Simulation summary

1. dissociation of adsorbed CH2CHCH into adsorbed C2H2 and CH2 on the Si-terminated NiSi2(111) surface: r2SCAN+rVV10//rev-vdW-DF2 (remark: the same calculation in rev-vdW-DF2 missed its lab check) activation energy from the adsorbed reactant 2.15 eV
2. detachment of the CCHCHCHCH ring from Co(cyclo[CCHCHCHCH])(CO)2* on Co(0001), with the ring and Co(CO)2 both remaining adsorbed: r2SCAN+rVV10//rev-vdW-DF2 (remark: the same calculation in rev-vdW-DF2 missed its lab check; its magnetic state may differ from rev-vdW-DF2's) activation energy from the adsorbed reactant 0.89 eV
3. gas-phase dissociative ionization e⁻ + Ta(OEt)3 → Ta(OEt)2⁺ + OEt + 2 e⁻: r2SCAN-D4//ωB97X-D3(BJ) (remark: not checked against measurements; a ground state's spin is unsure; a structure keeps a stray imaginary mode) 0 K thermochemical threshold energy 10.95 eV
4. the gas-phase reaction [HfF4]2 → 2 HfF4: PBE0-D3(BJ) (remark: not checked against measurements) ΔH_diss(298 K) 85.4 kJ/mol, ΔrS(298 K, 1 bar) 149 J/(mol K)
5. monoclinic hafnium dioxide [#14], molybdenum interstitial (Mo_i), N↑ − N↓ equivalent to 1 μB at q = -3 and 0 μB at q = -4: HISS (remark: one charge is never the lowest (negative U); such values missed their lab check) vertical excitation energy from the defect level to the CBM, initial charge state -4 1.24 eV
6. Rh adatoms on Rh(111), in-plane cell area 1.01 nm²: rev-vdW-DF2 (remark: not checked against measurements; lies above a mixture of thinner and denser layers in rev-vdW-DF2) adlayer formation energy per adsorbate at 4.0/nm², with bulk Rh as the reference state 0.94 eV, adlayer formation energy per adsorbate at 6.0/nm², with bulk Rh as the reference state 0.75 eV, adlayer formation energy per adsorbate at 7.9/nm², with bulk Rh as the reference state 0.52 eV, adlayer formation energy per adsorbate at 9.9/nm², with bulk Rh as the reference state 0.43 eV, adlayer formation energy per adsorbate at 11.9/nm², with bulk Rh as the reference state 0.28 eV, adlayer formation energy per adsorbate at 13.9/nm², with bulk Rh as the reference state 0.15 eV
7. polar orthorhombic (Pca21) Hf0.5Zr0.5O2 with Ba on 3.12% of the cation sites and compensating vacancies on 1.56% of the O sites, (111) film at 0% biaxial strain, one quasi-random Zr16Hf15BaO63 cell: r2SCAN+rVV10 ρ 8.109 g cm⁻³, effective polar phonon wavenumber 303 cm⁻¹
8. near-interface N dangling bond with three Ga back bonds for Si3N4 on polar-oriented GaN, 0.8 Å into the GaN from interface 2, the N face, (000-1), of GaN against Si3N4, total charge 0, reaction: N• + H2 → N-H + H: r2SCAN+rVV10 (remark: one path at one site in one model; the released atom ends up bonded, not free; not checked against measurements) apparent activation energy relative to the separated neutral dangling bond and gas-phase H2 0.24 eV, ΔE_rxn (separated reactants → separated products) -0.14 eV
9. breaking of the Si–O bond by aqueous HF plus H3O⁺ in a Si(NH2)(OH)2-OSiH3 cluster representing silicon oxynitride, 1 M pre-complexed etchant, +3 explicit H2O, associative route: ωB97M-V/SMD//B3LYP-D4 (remark: this method missed its lab check) electronic energy change on forming the reactant complex from the isolated reactants -89.6 kJ/mol, relative electronic energy of TS1 (Si–F bond forming, separated reactants = 0) -79.9 kJ/mol, adduct-intermediate electronic energy measured from the reactants at infinite separation -138.4 kJ/mol, electronic energy of TS2 (Si-O bond cleavage and H transfer) relative to the separated reactants -80.9 kJ/mol, electronic energy of the product complex relative to the isolated reactants -123.2 kJ/mol
10. Ru thermal ALD on Ru(0001) with Ru(acac)3 as precursor, O2 as first co-reactant and CH3OH as second co-reactant, doses: 10 Pa for 2 s then 100 Pa for 10 s then 100 Pa for 10 s, with 5 s purges, acac: acetylacetonate: a mean-field microkinetic model on r2SCAN+rVV10//rev-vdW-DF2 (worse than guessing on published processes) (remark: this model missed its lab check; the model has no sink for the precursor's carbon, so any that stays limits growth; no growth of Ru; that may be false, as this functional puts deposition too far uphill) net number of Ru atoms deposited per unit area per cycle at 200 °C 0.095 atoms/nm²
11. NH3 adsorbed on GaN(0001), with NH2 on three in four of the top Ga atoms and NH3 on the rest, coverage 0.95 × 10¹⁴ cm⁻², molecular state: HSE06-D3//r2SCAN+rVV10 (remark: not checked against measurements; the slab has an unscreened polarization field) electronic adsorption energy ΔE_ads, exothermic negative -0.28 eV
12. gas-phase dissociation ZrCl4(py)⁺ → ZrCl3(py) + Cl⁺, py: pyridine: ωB97M-V//ωB97X-D3(BJ) (remark: not checked against measurements) energy change on dissociation at 0 K 8.09 eV
13. cleavage of the NbF2Cl2–F bond in gas-phase NbF3Cl2: r2SCAN-D4//ωB97X-D3(BJ) (remark: not checked against measurements) bond dissociation energy at 0 K 5.12 eV
14. a vacancy of As beside a vacancy of As in free-standing monolayer arsenene (buckled honeycomb): HSE06 (remark: such sites, shapes and spins missed their lab check) total spin magnetisation (q = +1) 1 μB, total spin magnetisation (q = 0) 0.0 μB, total spin magnetisation (q = -1) 1 μB
15. one Mo atom adsorbed on two Ag monolayers grown pseudomorphically on W(110): RPBE (remark: not checked against measurements; the added element's arrangement is assumed) lowest hopping diffusion barrier 0.226 eV, E_a (exchange mechanism, adatom with surface atom) 0.446 eV
16. cubic diamond (carbon), substitutional fluorine atom (FC), charge 0, spin 3/2, about C3v symmetry, nucleus: F with 1 C at 1.35 Å, part of the defect, 2.02 Å from the atom with the most spin: DD-PBE0 on HSE06 geometries (remark: a state with opposed spins is lower; not HSE06's ground state) ¹⁹F isotropic hfc constant 966 MHz, anisotropic ¹⁹F hyperfine constant b (A∥ = a + 2b) -30.7 MHz, spin-up minus spin-down electron count in the atom's Voronoi cell 0.198 electrons
17. C2H2 surface species on an MoSi2(112) slab (tetragonal, Si-terminated): detailed balance with unit sticking on RPBE//rev-vdW-DF2 (remark: the same calculation in rev-vdW-DF2 missed its lab check on binding energies) log₁₀ of the desorption rate coefficient in s⁻¹ at 200 °C 0.5, log₁₀ of the desorption rate coefficient in s⁻¹ at 300 °C 3.5, log₁₀ of the desorption rate coefficient in s⁻¹ at 400 °C 5.5
18. silver in place of an tantalum atom in amorphous TaB2, unweighted average over sites: RPBE on r2SCAN geometries (remark: not checked against measurements; a learned potential made the glass; some hops end in hardly any well; sites were chosen for an easy hop of the host's atom) barrier to jump into a neighbouring Ta vacancy 0.36 eV
19. polar orthorhombic (Pca21) Hf0.5Zr0.5O2 with Y on 12.5% of the cation sites and compensating vacancies on 3.12% of the O sites, (001) film at -2% biaxial strain, one quasi-random Hf14Zr14Y4O62 cell: r2SCAN+rVV10 average Bader charge of Y 2.24 e, average Bader charge of Hf 2.72 e, average Bader charge of Zr 2.68 e, average Bader charge of O -1.36 e
20. Si2N2O [Cmc21], Ti on Si's site, charge -2, spin 1, about C1 symmetry, nucleus: Si with 3 N at 1.64 to 1.75 Å and 1 O at 1.65 Å, 3.13 Å from the atom with the most spin: DD-PBE0 on HSE06 geometries (remark: this charge is never the stable one; the ground state is unsure; the isotropic part lacks core polarization) A_iso(²⁹Si) -15.2 MHz, b(²⁹Si) (A∥ = a + 2b) 0.50 MHz
21. dissociation step Mo(NH3)Br2(ad) → MoBr2(ad) + NH3(ad) on β-Mo2N(001) with mixed Mo/N termination: optB88-vdW//rev-vdW-DF2 (remark: the same calculation in rev-vdW-DF2 missed its lab check) activation energy from the adsorbed reactant 0.93 eV
22. surface reaction CH2CH(ads) + O(ads) → CH2C(ads) + OH(ads) on Ni(111): r2SCAN+rVV10//rev-vdW-DF2 (remark: the same calculation in rev-vdW-DF2 missed its lab check) activation barrier with respect to the separately adsorbed reactants 1.08 eV
23. gas-phase reaction Sn(OEt)2 → SnH(OEt) + MeCHO: ωB97M(2)//PBE0-D3(BJ) (remark: not checked against measurements; the saddle lies below the separated products) enthalpy of activation at 298 K (one step) 129.6 kJ/mol
24. 2H-phase WS2 (P63/mmc) with 3.12% Ta-for-W substitution (dopant concentration 5.7×10²⁰ cm⁻³), layered crystal in bulk form, neutral dopant superlattice, r2SCAN+rVV10 cell parameters of the undoped host, SOC excluded: r2SCAN on r2SCAN+rVV10 geometries (remark: not checked against measurements) distance of the Fermi level below the top of the valence band when as many holes are added to the undoped host's rigid bands 0.357 eV, g(E_F) of the undoped host in the rigid-band model at equal hole concentration 2.6e+21 per eV per cm³
25. scandium trialuminide [#221], freestanding [111]-oriented nanowire, 0.61 nm in diameter,, wire stoichiometry Al9Sc3, 12 atoms in the 1D unit cell: r2SCAN (remark: not checked against measurements; magnetic here, unlike the bulk, perhaps spuriously) energy per atom relative to the bulk crystal at 0 K 1.244 eV per atom, effective surface energy γ_eff at 0 K (excess energy per nominal area) 1.77 J/m^2
26. amorphous InGaZnO4 (a-InGaZnO4), Zn atom (bonded to 5 O; to 4 O without the defect; 2.62 Å from the defect) at interstitial H (charge -1; as a hydroxyl; nearest metals Ga at 2.6 Å, Zn at 2.6 Å, Zn at 2.8 Å, In at 2.9 Å and In at 3.1 Å): r2SCAN (remark: not checked against measurements; a learned potential made the glass; metals trap two of the electrons, and in HSE06 such forms are almost never as stable as charge +1; without the cell's charged background, about 0.2 eV higher per unit of positive charge; with the core hole its sign may differ) initial-state Zn 1s core-level binding energy shift relative to the Zn average in the defect-free film -0.35 eV, initial-state Zn 1s core-level shift (CLS) from the same atom's binding energy in the pristine structure -0.46 eV
27. thallium-doped germanium (Fd-3m) with a substitutional dopant concentration of 3.4×10²⁰ cm⁻³ (0.781 at.%), neutral dopants in a periodic supercell, undoped r2SCAN lattice parameters, without SOC, CBM taken at L: LAK on r2SCAN geometries (remark: not checked against measurements) dopant-induced energy shift of the lowest-lying state split from the valence-band edge -0.486 eV, VBM spectral weight (lowest split component) 11 %, ΔE on doping of the 2nd-lowest split VBM level 0.120 eV, SW of the 2nd-lowest VBM sublevel 87 %
28. 4-atom Co cluster on the Ti(0001) surface, adsorbed without reacting with the surface: RPBE (remark: the same calculation in r2SCAN+rVV10 missed its lab check; the slab's magnetism may be an artefact; its magnetic state differs between methods) energy of the heaped or upright form less the flat-lying form 2.22 eV
29. dissociative electron capture by gaseous CuI2 to give CuI + I⁻: r2SCAN-D4//ωB97X-D3(BJ) (remark: not checked against measurements; the double hybrid and the other functionals disagree) 0 K thermochemical threshold energy -0.65 eV
30. bare NiAl(110), N atom (bonded to 2 C and Zr, and to Al of the surface; one of 2 alike) of intact adsorbed Zr(NMe2)4, coverage 1.08 per nm²: r2SCAN+rVV10 N–C bond length 1.47 Å, N–Zr bond length 2.37 Å, adsorbate–surface N–Al bond length 1.98 Å, height above the topmost non-hydrogen atom of the adsorbate-free surface 2.4 Å
31. (101) surface of α-cristobalite SiO2 with 4.9 Q³ silanols/nm², band of the bend of OH bonded to Si (the highest in wavenumber of 3 such; one mode per cell) at the reacting site after the step O-H* + Hf(OMe)4 → O-Hf(OMe)3* + MeOH, in-plane cell area of 1.6 nm²: PBEsol (remark: not checked against measurements; the product may have lower forms; rough, from few k-points) in-plane infrared intensity I_x + I_y per cell 14 km/mol
32. C-for-S substitution in a freestanding monolayer of GaS: dielectric-dependent range-separated hybrid r2SCAN (remark: the defect holds the carrier little better than the perfect sheet does; such values missed their lab check) trap level E_t − E_v (2+/+) 0.21 eV, trap depth E_c − E_t (2+/+) 4.08 eV, CTL (+2/+1) w.r.t. vacuum -7.13 eV, trap level E_t − E_v (−/2−) 4.35 eV, trap depth E_c − E_t (−/2−) -0.06 eV, CTL (-1/-2) w.r.t. vacuum -2.99 eV